First-principles data

crystal  space group  method  shortest anomalous-dispersion wavelength λ_min of a waveguide [nm]
Y2Zr2O7  Fd-3m  MPB, on r²SCAN with the gap of HSE06  567
rhombohedral TiBaO3  -  MPB, on r²SCAN with the gap of HSE06  648